First-principles data

Within PBEsol, ordered ZrSi0.75Ge0.25 (space group P2/m) (on the lattice of Ti4Si3Ge) is found to have an average DOS within approximately ±0.2 eV of the Fermi level of 0.352 states/eV per atom.

Within r2SCAN, carbon (space group Fd-3m) (+2% biaxial strain in the (001) plane, other dimensions held) is found to have an elastic strain energy of 16.22 meV per atom and an average in-plane stress (tensile positive) of 22.67 GPa.